Relaxed structures from a DFT study of Ru(acac)2(CO)2 adsorbed on Ru(0001) precovered with 23.9 B per nm²

They can include metastable forms and reference structures, such as a clean host or a free molecule. Learned potentials proposed many of the starting structures, and made any amorphous part.

A slab (B38C12H14O6Ru101), relaxed in rev-vdW-DF2 with the first 50 atoms held:
171
Lattice="13.5531 0 0 -6.7765 11.7373 0 0 0 30" pbc="T T F"
Ru 0 1.565 6
Ru 2.711 1.565 6
Ru 5.421 1.565 6
Ru 8.132 1.565 6
Ru 10.842 1.565 6
Ru -1.355 3.912 6
Ru 1.355 3.912 6
Ru 4.066 3.912 6
Ru 6.777 3.912 6
Ru 9.487 3.912 6
Ru -2.711 6.26 6
Ru 0 6.26 6
Ru 2.711 6.26 6
Ru 5.421 6.26 6
Ru 8.132 6.26 6
Ru -4.066 8.607 6
Ru -1.355 8.607 6
Ru 1.355 8.607 6
Ru 4.066 8.607 6
Ru 6.776 8.607 6
Ru -5.421 10.955 6
Ru -2.711 10.955 6
Ru 0 10.955 6
Ru 2.711 10.955 6
Ru 5.421 10.955 6
Ru 1.355 0.782 8.138
Ru 4.066 0.782 8.138
Ru 6.777 0.782 8.138
Ru 9.487 0.782 8.138
Ru 12.198 0.782 8.138
Ru 0 3.13 8.138
Ru 2.711 3.13 8.138
Ru 5.421 3.13 8.138
Ru 8.132 3.13 8.138
Ru 10.843 3.13 8.138
Ru -1.355 5.477 8.138
Ru 1.355 5.477 8.138
Ru 4.066 5.477 8.138
Ru 6.777 5.477 8.138
Ru 9.487 5.477 8.138
Ru -2.711 7.825 8.138
Ru 0 7.825 8.138
Ru 2.711 7.825 8.138
Ru 5.421 7.825 8.138
Ru 8.132 7.825 8.138
Ru -4.066 10.172 8.138
Ru -1.355 10.172 8.138
Ru 1.355 10.172 8.138
Ru 4.066 10.172 8.138
Ru 6.777 10.172 8.138
Ru 0.016 1.574 10.221
Ru 5.443 1.556 10.218
Ru 10.843 1.574 10.207
Ru 1.375 3.887 10.222
Ru 6.787 3.91 10.247
Ru 9.487 3.883 10.241
Ru 2.732 6.245 10.23
Ru -2.703 6.255 10.217
Ru -0.018 6.256 10.22
Ru 8.105 6.287 10.204
Ru -1.357 8.617 10.238
Ru -2.728 10.938 10.243
Ru 5.429 10.945 10.23
Ru 2.731 1.578 10.25
Ru 8.138 1.555 10.271
Ru -1.357 3.913 10.29
Ru 4.041 3.912 10.251
Ru 5.414 6.298 10.275
Ru -4.062 8.614 10.292
Ru 1.355 8.616 10.289
Ru 4.077 8.603 10.254
Ru 6.761 8.599 10.289
Ru -5.413 10.934 10.302
Ru 0.019 10.938 10.269
Ru 2.707 10.953 10.29
Ru 4.115 0.741 12.31
Ru 12.253 0.773 12.298
Ru 1.356 5.467 12.3
Ru 6.784 5.466 12.345
Ru 9.469 5.452 12.287
Ru 1.339 0.787 12.386
Ru 6.802 0.784 12.439
Ru 9.474 0.786 12.425
Ru -0.041 3.107 12.442
Ru 5.424 3.107 12.353
Ru 8.089 3.146 12.435
Ru -2.7 7.797 12.446
Ru -0.012 7.783 12.405
Ru 2.63 7.77 12.421
Ru -1.351 10.208 12.375
Ru 4.054 10.255 12.45
Ru 10.85 3.185 12.536
Ru -1.328 5.449 12.469
Ru 4.042 5.461 12.52
Ru 6.762 10.205 12.474
Ru 2.712 3.07 12.634
Ru 8.178 7.86 12.567
Ru 5.375 7.888 12.673
Ru -4.073 10.256 12.764
Ru 1.305 10.126 12.855
B 10.914 1.585 13.832
B 5.433 6.146 13.841
B 3.798 8.739 13.847
B 1.239 3.92 13.914
B -2.863 5.991 13.926
B 2.91 1.189 14.028
B -1.336 8.79 14.001
B 0.037 0.063 14.106
B 6.16 2.049 14.11
B 4.328 2.115 14.068
B 4.194 3.943 14.059
B 9.817 4.316 14.104
B 2.666 4.796 14.057
B 8.288 6.296 14.117
B 1.227 7.086 14.149
B -1.309 2.682 14.173
B 6.623 3.823 14.176
B -3.909 7.332 14.25
B 7.09 8.789 14.211
B 1.967 11.7 14.246
B 3.82 11.715 14.22
B -0.367 4.327 14.266
B -2.052 4.459 14.275
B 8.202 4.51 14.265
B 0.395 8.637 14.294
B 2.137 8.631 14.335
B -4.637 8.938 14.341
B -2.969 8.88 14.259
B 2.97 10.231 14.336
B -5.715 10.31 14.347
B 1.777 0.088 14.37
B 6.638 7.22 14.395
B -0.411 10.18 14.373
B 7.34 0.822 14.612
B 12.195 0.887 14.589
B 1.133 5.442 14.588
B 6.872 5.527 14.623
B 5.283 3.118 15.136
O -0.648 10.847 15.623
C 6.574 0.332 15.885
H 4.26 5.48 16.369
O 5.298 3.026 16.612
H 9.762 4.284 16.787
H 1.251 0.805 17.126
C 4.159 3.513 17.223
O 8.08 2.171 17.303
H 10.532 2.773 17.285
C 4.107 4.993 17.345
Ru 6.277 1.261 17.555
C 9.903 3.602 17.642
O 4.345 0.54 17.671
C 3.282 1.215 17.703
C 3.21 2.661 17.678
H -4.608 11.123 17.74
H 3.152 5.33 17.765
C 1.995 0.46 17.86
H 4.934 5.319 18
H 2.291 3.103 18.069
C 8.564 3.076 18.08
H 10.416 4.146 18.443
C 0.171 11.535 18.409
H 1.581 0.654 18.864
O 0.582 10.587 18.936
C 7.966 3.6 19.238
O 5.888 2.415 19.308
C 6.711 3.269 19.784
H 8.544 4.354 19.771
H 5.264 4.407 20.879
C 6.255 3.96 21.046
H 6.954 4.735 21.38
H 6.137 3.211 21.844

A slab (B38C12H14O6Ru101), relaxed in rev-vdW-DF2 with the first 50 atoms held:
171
Lattice="13.5531 0 0 -6.7765 11.7373 0 0 0 30" pbc="T T F"
Ru 0 1.565 6
Ru 2.711 1.565 6
Ru 5.421 1.565 6
Ru 8.132 1.565 6
Ru 10.842 1.565 6
Ru -1.355 3.912 6
Ru 1.355 3.912 6
Ru 4.066 3.912 6
Ru 6.777 3.912 6
Ru 9.487 3.912 6
Ru -2.711 6.26 6
Ru 0 6.26 6
Ru 2.711 6.26 6
Ru 5.421 6.26 6
Ru 8.132 6.26 6
Ru -4.066 8.607 6
Ru -1.355 8.607 6
Ru 1.355 8.607 6
Ru 4.066 8.607 6
Ru 6.776 8.607 6
Ru -5.421 10.955 6
Ru -2.711 10.955 6
Ru 0 10.955 6
Ru 2.711 10.955 6
Ru 5.421 10.955 6
Ru 1.355 0.782 8.138
Ru 4.066 0.782 8.138
Ru 6.777 0.782 8.138
Ru 9.487 0.782 8.138
Ru 12.198 0.782 8.138
Ru 0 3.13 8.138
Ru 2.711 3.13 8.138
Ru 5.421 3.13 8.138
Ru 8.132 3.13 8.138
Ru 10.843 3.13 8.138
Ru -1.355 5.477 8.138
Ru 1.355 5.477 8.138
Ru 4.066 5.477 8.138
Ru 6.777 5.477 8.138
Ru 9.487 5.477 8.138
Ru -2.711 7.825 8.138
Ru 0 7.825 8.138
Ru 2.711 7.825 8.138
Ru 5.421 7.825 8.138
Ru 8.132 7.825 8.138
Ru -4.066 10.172 8.138
Ru -1.355 10.172 8.138
Ru 1.355 10.172 8.138
Ru 4.066 10.172 8.138
Ru 6.777 10.172 8.138
Ru 0.017 1.574 10.22
Ru 5.442 1.556 10.216
Ru 10.843 1.575 10.206
Ru 1.375 3.887 10.222
Ru 6.787 3.908 10.244
Ru 9.488 3.885 10.243
Ru 2.733 6.244 10.229
Ru -2.704 6.255 10.22
Ru -0.018 6.256 10.22
Ru 8.108 6.286 10.205
Ru -1.357 8.618 10.24
Ru -2.728 10.94 10.247
Ru 5.43 10.945 10.229
Ru 2.732 1.578 10.252
Ru 8.137 1.553 10.268
Ru -1.358 3.914 10.29
Ru 4.041 3.912 10.251
Ru 5.413 6.298 10.273
Ru -4.061 8.614 10.293
Ru 1.354 8.616 10.289
Ru 4.077 8.602 10.252
Ru 6.762 8.6 10.289
Ru -5.412 10.935 10.302
Ru 0.019 10.936 10.267
Ru 2.708 10.953 10.287
Ru 4.118 0.744 12.316
Ru 12.254 0.773 12.296
Ru 9.464 5.447 12.302
Ru 1.356 5.468 12.301
Ru 6.781 5.467 12.336
Ru 1.339 0.788 12.385
Ru 6.8 0.779 12.435
Ru 9.477 0.788 12.422
Ru -0.04 3.107 12.441
Ru 5.416 3.106 12.354
Ru 8.088 3.143 12.428
Ru -2.697 7.801 12.448
Ru -0.013 7.786 12.406
Ru 2.631 7.768 12.419
Ru -1.349 10.21 12.378
Ru 4.058 10.254 12.447
Ru 10.851 3.186 12.539
Ru -1.328 5.449 12.471
Ru 4.042 5.459 12.52
Ru 6.764 10.205 12.474
Ru 2.712 3.072 12.636
Ru 8.179 7.862 12.568
Ru 5.377 7.886 12.667
Ru 1.312 10.124 12.849
Ru -4.071 10.257 12.765
B 10.918 1.584 13.832
B 5.435 6.148 13.838
B 3.802 8.736 13.842
B 1.24 3.921 13.915
B -2.855 5.995 13.928
B 2.912 1.187 14.029
B -1.33 8.811 14.017
B 0.039 0.062 14.107
B 4.326 2.122 14.092
B 6.174 2.053 14.1
B 6.627 3.825 14.148
B 4.192 3.947 14.067
B 9.828 4.309 14.123
B 2.666 4.799 14.06
B 8.288 6.303 14.12
B 1.227 7.086 14.148
B -1.304 2.678 14.172
B 8.213 4.514 14.244
B 7.093 8.79 14.214
B 1.983 11.694 14.236
B 3.831 11.711 14.213
B -0.364 4.326 14.268
B -2.046 4.459 14.283
B -3.905 7.333 14.254
B 0.4 8.638 14.294
B 2.141 8.629 14.333
B -4.633 8.939 14.342
B -2.964 8.883 14.265
B 2.976 10.227 14.334
B -5.714 10.31 14.347
B 1.777 0.09 14.37
B 6.64 7.221 14.391
B -0.383 10.193 14.374
B 7.365 0.842 14.587
B 12.197 0.884 14.588
B 1.133 5.443 14.589
B 6.875 5.525 14.613
B 5.293 3.116 15.134
O -0.571 10.863 15.63
C 6.649 0.352 15.884
H 4.193 5.429 16.346
O 5.434 3.072 16.616
H 1.752 0.543 17.071
H 9.643 4.987 17.052
C 5.763 4.263 17.225
C 4.648 5.237 17.332
O 4.404 0.462 17.469
O 8.049 2.306 17.546
H 10.274 3.378 17.547
Ru 6.275 1.238 17.572
C 8.141 3.561 17.636
C 9.518 4.145 17.749
C 7.022 4.481 17.684
H -4.449 10.722 17.67
H 4.979 6.185 17.773
C 2.161 0.032 17.959
H 3.852 4.796 17.957
H 7.236 5.472 18.087
C 3.472 0.672 18.329
C 0.158 11.5 18.412
H 1.428 0.086 18.773
H 9.66 4.538 18.77
O 0.554 10.544 18.937
O 5.788 2.29 19.356
C 3.567 1.422 19.514
C 4.673 2.164 19.968
H 2.675 1.445 20.138
H 4.747 3.983 21.098
C 4.576 2.91 21.276
H 3.606 2.775 21.768
H 5.376 2.566 21.948

A slab (B38C12H14O6Ru101), relaxed in rev-vdW-DF2 with the first 50 atoms held:
171
Lattice="13.5531 0 0 -6.7765 11.7373 0 0 0 30" pbc="T T F"
Ru 0 1.565 6
Ru 2.711 1.565 6
Ru 5.421 1.565 6
Ru 8.132 1.565 6
Ru 10.842 1.565 6
Ru -1.355 3.912 6
Ru 1.355 3.912 6
Ru 4.066 3.912 6
Ru 6.777 3.912 6
Ru 9.487 3.912 6
Ru -2.711 6.26 6
Ru 0 6.26 6
Ru 2.711 6.26 6
Ru 5.421 6.26 6
Ru 8.132 6.26 6
Ru -4.066 8.607 6
Ru -1.355 8.607 6
Ru 1.355 8.607 6
Ru 4.066 8.607 6
Ru 6.776 8.607 6
Ru -5.421 10.955 6
Ru -2.711 10.955 6
Ru 0 10.955 6
Ru 2.711 10.955 6
Ru 5.421 10.955 6
Ru 1.355 0.782 8.138
Ru 4.066 0.782 8.138
Ru 6.777 0.782 8.138
Ru 9.487 0.782 8.138
Ru 12.198 0.782 8.138
Ru 0 3.13 8.138
Ru 2.711 3.13 8.138
Ru 5.421 3.13 8.138
Ru 8.132 3.13 8.138
Ru 10.843 3.13 8.138
Ru -1.355 5.477 8.138
Ru 1.355 5.477 8.138
Ru 4.066 5.477 8.138
Ru 6.777 5.477 8.138
Ru 9.487 5.477 8.138
Ru -2.711 7.825 8.138
Ru 0 7.825 8.138
Ru 2.711 7.825 8.138
Ru 5.421 7.825 8.138
Ru 8.132 7.825 8.138
Ru -4.066 10.172 8.138
Ru -1.355 10.172 8.138
Ru 1.355 10.172 8.138
Ru 4.066 10.172 8.138
Ru 6.777 10.172 8.138
Ru 0.002 1.583 10.211
Ru 5.423 1.555 10.239
Ru 8.158 1.562 10.241
Ru 10.832 1.58 10.23
Ru 1.376 3.893 10.234
Ru 9.491 3.88 10.235
Ru 2.741 6.245 10.241
Ru -2.696 6.255 10.208
Ru -0.01 6.269 10.223
Ru 8.107 6.288 10.211
Ru -1.351 8.596 10.219
Ru 4.071 8.592 10.239
Ru 0.029 10.937 10.25
Ru 5.429 10.96 10.222
Ru 2.738 1.585 10.252
Ru -1.363 3.916 10.29
Ru 4.056 3.908 10.279
Ru 6.786 3.907 10.263
Ru 5.423 6.298 10.28
Ru -4.063 8.617 10.283
Ru 1.353 8.627 10.287
Ru 6.761 8.596 10.289
Ru -5.419 10.937 10.287
Ru -2.745 10.95 10.252
Ru 2.691 10.956 10.291
Ru 6.829 0.811 12.318
Ru 12.22 0.802 12.291
Ru 1.356 5.496 12.302
Ru 9.496 5.46 12.269
Ru -1.388 10.172 12.3
Ru 4.098 0.739 12.399
Ru 1.305 0.788 12.366
Ru 5.457 3.089 12.389
Ru 8.113 3.133 12.402
Ru 6.818 5.465 12.355
Ru -2.689 7.817 12.412
Ru 2.632 7.794 12.429
Ru -0.021 7.85 12.409
Ru 4.062 10.229 12.393
Ru 9.475 0.833 12.477
Ru -0.067 3.117 12.452
Ru -1.323 5.477 12.457
Ru 6.76 10.204 12.457
Ru 2.664 3.098 12.63
Ru 10.812 3.166 12.631
Ru 4.062 5.479 12.557
Ru 5.395 7.858 12.647
Ru 8.202 7.867 12.578
Ru -4.087 10.277 12.705
Ru 1.318 10.265 13.057
B 3.858 8.706 13.841
B 1.224 3.973 13.916
B -2.842 6.072 13.909
B 5.507 6.109 13.877
B 2.675 1.329 14.015
B 5.586 1.321 13.976
B 4.16 3.917 14.007
B -0.692 11.316 13.973
B 4.055 11.727 13.995
B 0.002 0.066 14.069
B 2.659 4.845 14.054
B 8.416 6.326 14.11
B 4.076 2.159 14.196
B -1.335 2.711 14.173
B 9.856 4.444 14.158
B 1.173 7.144 14.191
B 7.12 8.814 14.207
B -2.878 9.064 14.196
B 6.699 3.906 14.252
B -0.363 4.377 14.273
B -2.027 4.508 14.284
B 8.243 4.511 14.315
B -3.805 7.465 14.263
B 2.185 8.629 14.325
B 0.392 8.696 14.307
B -4.591 8.994 14.317
B 3.159 10.201 14.328
B -5.717 10.327 14.338
B 1.717 0.101 14.375
B 10.664 1.73 14.37
B 6.675 7.263 14.377
B -1.307 9.569 14.368
B 2.283 11.685 14.439
B 12.219 0.962 14.525
B 1.133 5.491 14.596
B 6.966 5.608 14.648
B 5.449 2.924 14.659
B 0.092 10.245 15.049
O 9.794 1.923 15.54
C 8.945 0.904 15.695
O 0.432 10.391 16.47
H -0.712 7.92 16.581
H 3.443 1.14 16.831
H 4.589 8.628 16.866
C -0.644 9.962 17.252
Ru 8.321 0.319 17.411
O 6.444 1.199 17.433
H 5.598 9.968 17.421
O 3.248 10.921 17.352
C -0.682 8.502 17.515
C 5.359 0.576 17.587
C 4.102 1.38 17.685
H 4.327 2.452 17.68
C 4.829 9.251 17.744
C -1.529 10.872 17.717
H 0.249 8.217 18.037
H -1.547 8.234 18.133
C 9.12 1.733 18.226
C 3.589 9.992 18.173
H -2.412 10.495 18.236
H 5.224 8.605 18.537
H 3.551 1.11 18.6
O 9.622 2.635 18.758
O 1.031 11.078 19.261
C 2.924 9.626 19.352
C 1.725 10.18 19.843
H 3.385 8.837 19.944
H 0.139 9.333 21.008
C 1.169 9.688 21.157
H 1.772 8.883 21.595
H 1.119 10.528 21.865

A slab (B38C12H14O6Ru101), relaxed in rev-vdW-DF2 with the first 50 atoms held:
171
Lattice="13.5531 0 0 -6.7765 11.7373 0 0 0 30" pbc="T T F"
Ru 0 1.565 6
Ru 2.711 1.565 6
Ru 5.421 1.565 6
Ru 8.132 1.565 6
Ru 10.842 1.565 6
Ru -1.355 3.912 6
Ru 1.355 3.912 6
Ru 4.066 3.912 6
Ru 6.777 3.912 6
Ru 9.487 3.912 6
Ru -2.711 6.26 6
Ru 0 6.26 6
Ru 2.711 6.26 6
Ru 5.421 6.26 6
Ru 8.132 6.26 6
Ru -4.066 8.607 6
Ru -1.355 8.607 6
Ru 1.355 8.607 6
Ru 4.066 8.607 6
Ru 6.776 8.607 6
Ru -5.421 10.955 6
Ru -2.711 10.955 6
Ru 0 10.955 6
Ru 2.711 10.955 6
Ru 5.421 10.955 6
Ru 1.355 0.782 8.138
Ru 4.066 0.782 8.138
Ru 6.777 0.782 8.138
Ru 9.487 0.782 8.138
Ru 12.198 0.782 8.138
Ru 0 3.13 8.138
Ru 2.711 3.13 8.138
Ru 5.421 3.13 8.138
Ru 8.132 3.13 8.138
Ru 10.843 3.13 8.138
Ru -1.355 5.477 8.138
Ru 1.355 5.477 8.138
Ru 4.066 5.477 8.138
Ru 6.777 5.477 8.138
Ru 9.487 5.477 8.138
Ru -2.711 7.825 8.138
Ru 0 7.825 8.138
Ru 2.711 7.825 8.138
Ru 5.421 7.825 8.138
Ru 8.132 7.825 8.138
Ru -4.066 10.172 8.138
Ru -1.355 10.172 8.138
Ru 1.355 10.172 8.138
Ru 4.066 10.172 8.138
Ru 6.777 10.172 8.138
Ru 0.003 1.577 10.223
Ru 2.731 1.584 10.249
Ru 5.424 1.552 10.236
Ru 10.835 1.57 10.215
Ru 1.375 3.893 10.226
Ru 9.487 3.878 10.233
Ru 2.745 6.227 10.233
Ru -2.693 6.255 10.206
Ru -0.013 6.266 10.227
Ru 8.117 6.292 10.203
Ru -1.353 8.617 10.236
Ru 0.018 10.935 10.239
Ru 5.431 10.951 10.23
Ru 8.137 1.559 10.257
Ru -1.356 3.913 10.294
Ru 4.057 3.895 10.301
Ru 6.781 3.898 10.257
Ru 5.418 6.295 10.279
Ru -4.062 8.618 10.288
Ru 1.357 8.594 10.281
Ru 4.079 8.602 10.253
Ru 6.766 8.594 10.292
Ru -5.417 10.934 10.294
Ru -2.739 10.962 10.252
Ru 2.716 10.958 10.29
Ru 12.226 0.779 12.311
Ru 1.359 5.475 12.306
Ru 6.814 5.484 12.331
Ru 9.493 5.461 12.269
Ru -1.358 10.182 12.345
Ru 4.082 0.74 12.376
Ru 6.859 0.731 12.365
Ru 1.3 0.781 12.381
Ru 8.13 3.155 12.407
Ru 2.65 7.733 12.403
Ru -2.684 7.814 12.411
Ru -0.035 7.822 12.448
Ru 4.087 10.255 12.424
Ru 9.444 0.8 12.484
Ru -0.05 3.118 12.454
Ru 5.47 3.101 12.454
Ru -1.327 5.462 12.461
Ru 6.774 10.195 12.466
Ru 10.847 3.194 12.557
Ru 4.069 5.452 12.562
Ru 8.213 7.867 12.584
Ru 2.681 3.091 12.664
Ru 5.39 7.862 12.662
Ru 1.409 10.053 12.671
Ru -4.068 10.273 12.709
B 5.559 1.366 13.821
B 3.806 8.739 13.807
B 10.877 1.584 13.872
B 1.223 3.967 13.933
B -2.858 6.048 13.916
B 5.514 6.103 13.876
B 2.674 1.295 14.02
B 6.663 3.994 14.033
B 13.525 0.027 14.093
B 4.172 3.935 14.102
B 9.844 4.373 14.14
B 2.661 4.834 14.075
B 8.431 6.309 14.112
B 1.199 7.13 14.139
B -0.047 10.654 14.102
B 1.656 11.54 14.135
B 4.078 2.137 14.167
B -1.323 2.67 14.173
B 7.141 8.801 14.222
B -2.817 9.033 14.207
B 3.744 11.727 14.244
B -0.379 4.341 14.28
B -2.044 4.497 14.288
B 8.239 4.487 14.332
B -3.802 7.443 14.264
B 2.151 8.648 14.309
B 0.443 8.784 14.308
B -4.54 8.991 14.326
B -1.18 9.28 14.309
B 2.965 10.237 14.301
B 1.688 0.099 14.398
B 6.682 7.253 14.376
B -5.695 10.304 14.355
B 12.168 0.883 14.604
B 1.122 5.492 14.591
B 6.978 5.601 14.649
B 6.96 0.604 14.698
B 5.419 2.937 14.832
O 7.026 1.365 15.909
H 3.959 7.067 15.907
C 6.269 2.455 16.11
C 3.666 6.808 16.937
O 5.229 5.057 17.046
H 9.201 6.667 17.009
H 2.603 7.035 17.073
H 1.794 1.612 17.151
C 3.994 5.365 17.2
H 10.165 5.25 17.449
O 7.819 4.347 17.579
C 2.971 4.471 17.56
H 1.956 4.866 17.559
H 4.271 7.44 17.607
Ru 6.068 3.312 17.799
C 9.461 5.995 17.844
C 3.114 3.111 17.888
C 1.881 2.26 18.04
O 4.214 2.473 18.066
H 0.969 2.864 18.121
C 8.212 5.311 18.336
C 6.907 1.872 18.615
H -3.61 6.59 18.629
H 1.981 1.605 18.915
O 7.43 0.99 19.149
C 7.6 5.764 19.513
O 5.716 4.308 19.645
H 8.097 6.583 20.03
C 6.424 5.262 20.105
H 4.889 6.206 21.259
C 5.927 5.868 21.394
H 6.544 6.709 21.728
H 5.914 5.094 22.176

A slab (B38Ru100), relaxed in rev-vdW-DF2 with the first 50 atoms held:
138
Lattice="13.5531 0 0 -6.7765 11.7373 0 0 0 30" pbc="T T F"
Ru 0 1.565 6
Ru 2.711 1.565 6
Ru 5.421 1.565 6
Ru 8.132 1.565 6
Ru 10.842 1.565 6
Ru -1.355 3.912 6
Ru 1.355 3.912 6
Ru 4.066 3.912 6
Ru 6.777 3.912 6
Ru 9.487 3.912 6
Ru -2.711 6.26 6
Ru 0 6.26 6
Ru 2.711 6.26 6
Ru 5.421 6.26 6
Ru 8.132 6.26 6
Ru -4.066 8.607 6
Ru -1.355 8.607 6
Ru 1.355 8.607 6
Ru 4.066 8.607 6
Ru 6.776 8.607 6
Ru -5.421 10.955 6
Ru -2.711 10.955 6
Ru 0 10.955 6
Ru 2.711 10.955 6
Ru 5.421 10.955 6
Ru 1.355 0.782 8.138
Ru 4.066 0.782 8.138
Ru 6.777 0.782 8.138
Ru 9.487 0.782 8.138
Ru 12.198 0.782 8.138
Ru 0 3.13 8.138
Ru 2.711 3.13 8.138
Ru 5.421 3.13 8.138
Ru 8.132 3.13 8.138
Ru 10.843 3.13 8.138
Ru -1.355 5.477 8.138
Ru 1.355 5.477 8.138
Ru 4.066 5.477 8.138
Ru 6.777 5.477 8.138
Ru 9.487 5.477 8.138
Ru -2.711 7.825 8.138
Ru 0 7.825 8.138
Ru 2.711 7.825 8.138
Ru 5.421 7.825 8.138
Ru 8.132 7.825 8.138
Ru -4.066 10.172 8.138
Ru -1.355 10.172 8.138
Ru 1.355 10.172 8.138
Ru 4.066 10.172 8.138
Ru 6.777 10.172 8.138
Ru 0.006 1.582 10.218
Ru 2.721 1.587 10.246
Ru 5.425 1.578 10.211
Ru 10.824 1.573 10.228
Ru 1.374 3.891 10.225
Ru 9.486 3.865 10.244
Ru -2.699 6.249 10.207
Ru 2.738 6.232 10.226
Ru -0.015 6.271 10.226
Ru 8.111 6.286 10.208
Ru -1.35 8.615 10.236
Ru 4.08 8.599 10.248
Ru 0.014 10.935 10.223
Ru 5.433 10.949 10.233
Ru -2.733 10.95 10.222
Ru 8.135 1.55 10.292
Ru -1.361 3.912 10.296
Ru 4.056 3.913 10.279
Ru 6.798 3.899 10.269
Ru 5.423 6.295 10.275
Ru -4.065 8.621 10.284
Ru 1.356 8.601 10.288
Ru 6.771 8.6 10.29
Ru -5.412 10.943 10.297
Ru 2.717 10.97 10.315
Ru 4.096 0.767 12.289
Ru 12.232 0.785 12.304
Ru 9.473 5.448 12.291
Ru 1.358 5.474 12.3
Ru 6.812 5.482 12.343
Ru -1.363 10.177 12.328
Ru 6.739 0.702 12.354
Ru 1.318 0.798 12.373
Ru -0.048 3.119 12.446
Ru 5.417 3.099 12.4
Ru 2.652 7.725 12.394
Ru -2.688 7.797 12.393
Ru 4.112 10.254 12.432
Ru -1.325 5.462 12.452
Ru 4.069 5.467 12.544
Ru -0.028 7.837 12.457
Ru 6.794 10.214 12.472
Ru 9.39 0.782 12.605
Ru 8.074 3.116 12.552
Ru 10.847 3.192 12.566
Ru 5.406 7.875 12.633
Ru 8.224 7.88 12.581
Ru 2.705 3.086 12.658
Ru 1.469 10.055 12.678
Ru -4.051 10.287 12.692
B 5.498 6.167 13.849
B 3.83 8.695 13.803
B 10.913 1.584 13.887
B 1.235 3.949 13.926
B -2.835 6.066 13.906
B 2.873 1.212 14.006
B 4.284 2.093 14.05
B -0.011 10.769 13.955
B 0.053 0.061 14.099
B 4.177 3.991 14.081
B 2.656 4.836 14.066
B 8.418 6.362 14.122
B 1.197 7.117 14.14
B -1.301 2.674 14.172
B 6.705 3.936 14.189
B 9.879 4.382 14.164
B 7.165 8.827 14.22
B -2.769 9.064 14.169
B 3.927 11.671 14.178
B 6.647 2.121 14.256
B -0.363 4.339 14.278
B -2.021 4.508 14.29
B 8.282 4.577 14.309
B -3.775 7.465 14.266
B 2.16 8.607 14.307
B 0.465 8.826 14.302
B -4.504 9.012 14.317
B -1.136 9.356 14.317
B 3.069 10.156 14.347
B 1.77 0.115 14.379
B 7.445 0.687 14.392
B 6.691 7.28 14.375
B -5.656 10.323 14.351
B 1.994 11.444 14.372
B 12.22 0.878 14.597
B 1.123 5.476 14.592
B 6.969 5.615 14.625
B 5.378 3.087 14.765
